Sn(NMe2)4 adsorbed on Mo(110), with half a layer of O in threefold hollows (2×1), undissociated, 0.89 molecules/nm² by vdW-DF2 -> minimum N-Mo distance between adsorbate N and surface Mo 2.41 Å